DFT results

harmonic transition-state theory on optB88-vdW//rev-vdW-DF2 gives the bond scission of adsorbed C$_2$H$_5$ that gives C$_2$H$_4$* and H* on iridium (100) (remark: the same calculation in rev-vdW-DF2 missed its lab check on barriers) a log10(k$_f$/s⁻¹) at 200 °C of 9.6, a log10(k$_f$/s⁻¹) at 300 °C of 10.1, a log10(k$_f$/s⁻¹) at 400 °C of 10.4 and a 300 °C reverse rate constant per site at unit coverages, log10(k/s⁻¹) of 5.3. HSE06 on r²SCAN geometries predicts that an O atom (bonded to 4 Zn; 2.90 Å from the defect) at an O vacancy with one H 2.1 Å away (charge -1; as H on metal; the missing O was bonded to 2 In and 2 Zn; the metals nearest to the vacant site are In at 1.4 Å, Zn at 2.2 Å, Zn at 2.6 Å, Zn at 2.7 Å and In at 2.7 Å) in amorphous In-Ga-Zn-O (In:Ga:Zn = 5:1:6) (remark: such values missed their lab check; a learned potential made the glass; the structure isn't a minimum in HSE06; it may ionize in a larger cell; metals trap two of the electrons, and in HSE06 such forms are almost never as stable as charge +1) has a ¹⁷O C_Q of 3.55 MHz. HSE06 gives Cu on Zn's site next to Na on Zn's site in wurtzite ZnO (P63mc) (charge -1, spin 1/2, about Cs symmetry, nucleus: O with 3 Zn at 1.95 to 1.97 Å and 1 Cu at 2.00 Å, 2.0 Å from the atom with the most spin, mean of 2 alike) a ¹⁷O principal hyperfine coupling constant (smallest in magnitude) of -10.6 MHz, a ¹⁷O A-tensor eigenvalue of intermediate magnitude of -11.0 MHz, a principal component of A(¹⁷O) with the largest absolute value of -33.8 MHz and a core-polarisation term of the isotropic ¹⁷O HFCC of 5.67 MHz. r²SCAN gives the Mn-decorated Σ3(110) twist GB in bcc-Mo (substitutional at Mo site, 2.37 solute atoms/nm²) a smallest distance between an manganese atom and any molybdenum atom of 2.68 Å, a Mn solute Bader net charge of 0.21 e and a solute-induced expansion normal to the boundary (relative to the clean boundary) of -0.04 Å. r²SCAN+rVV10//rev-vdW-DF2 predicts that Si/Ti-terminated C54-TiSi$_2$(131) (axes a < b < c) with adsorbed cyclo[CH(SiCl$_2$)CHCHCHCH] (remark: the same calculation in rev-vdW-DF2 missed its lab check; some starts fell apart, so it may be short-lived) has an E$_{form}$ using HCl, SiH$_4$, CH$_4$ and H$_2$ gases as references of 2.15 eV. r²SCAN+rVV10//rev-vdW-DF2 gives the reaction Cu(Me-amd)* → Cu* + Me-amd* on Al-terminated θ-CuAl2(001) precovered with 21.9 Cu per nm² (1.46 nm² cell, Me-amd: N,N'-dimethylacetamidinate) (remark: the same calculation in rev-vdW-DF2 missed its lab check on clean surfaces' barriers; the layer has a lower arrangement that the search missed; the barrier may be too high, as the path starts above the reactants' lowest state; the surface itself rearranges; counts from the reactant's rearranged layer; the top may be too high, as its layer is in a higher form than the reactant's; the layer is metastable; the clean surface was searched harder than the layer; the clean surface's value is doubtful) a difference in gas-referenced transition-state energy between the covered and clean surfaces (covered − clean) of -0.20 eV. r²SCAN+rVV10 predicts that diamond(111), with one H on each top C atom, after replacing 4.6 H per nm² by Cl (surface area of 0.88 nm² per cell) (remark: this method missed its lab check on level shifts) has a vacuum-level shift ΔE$_{vac}$ from the unmodified surface, with the slab-interior potential as reference of 1.54 eV. r²SCAN+rVV10 predicts that the reaction Ga(CF3COO)3* → Ga vacancy + Ga(CF3COO)3(g) at a top Ga atom (originally bonded to 5 F) on fivefold site on the (01$\bar{1}$2) surface of GaF$_3$ (surface area of 2.01 nm² per cell) (remark: not checked against measurements; a state may be metastable) has an energy required for desorption of the etch product of 4.95 eV. TASK on r²SCAN geometries predicts that Sb-substituted CdTe (F-43m, 3.12% Sb occupancy on the Te site, 4.5×10²⁰ cm⁻³) (neutral dopants in a periodic supercell, lattice constants fixed at the undoped r2SCAN+rVV10 values, without SOC) (remark: not checked against measurements) has an unfolded spectral weight at the Fermi level of 63 %, a fraction of the band's weight on antimony at the Fermi surface of 20 % and a site-projected band weight at the Fermi surface (replaced atom, before doping) of 2.6 %. harmonic transition-state theory on rev-vdW-DF2 gives the reaction Ru(dmpd)2* → Ru(CH3C(CH)CHC(CH2)CH3)(dmpd)* + H* on Ru(0001) (dmpd: 2,4-dimethylpentadienyl) (remark: this method missed its lab check on barriers) a log10(k$_f$/s⁻¹) at 200 °C of 12.1, a log10(k$_f$/s⁻¹) at 300 °C of 12.3, a log10(k$_f$/s⁻¹) at 400 °C of 12.5 and a 300 °C reverse rate constant per site at unit coverages, log10(k/s⁻¹) of -15.1. RPBE on r²SCAN geometries predicts that substitutional Sc on the Hf site at the coherent (111) twin boundary with the mirror plane on the cation layer in cubic HfN (Fm$\bar{3}$m) (remark: not checked against measurements) has an E$_{seg}$ at the site nearest the fault plane, negative for binding of 0.355 eV and a ΔE$_{seg}$ (most favorable site near the fault, negative = segregation favored) of 0.000 eV. r²SCAN gives cubic RuSi (Pm$\bar{3}$m) (sheared along [$\bar{1}$$\bar{1}$1] on (112), cell otherwise free to relax) (remark: past the first instability in r2SCAN) a smallest ruthenium–ruthenium separation at maximum stress between atoms that were neighbours at zero strain of 2.81 Å, a length of the longest original Ru–Ru bond at the stress maximum of 3.23 Å, a smallest silicon–silicon separation at maximum stress between atoms that were neighbours at zero strain of 2.81 Å, a length of the longest original Si–Si bond at the stress maximum of 3.23 Å, a min. Ru-Si distance at max. stress (neighbors defined at zero strain) of 2.43 Å and a largest separation of initially neighbouring ruthenium and silicon atoms at the highest stress reached of 2.66 Å.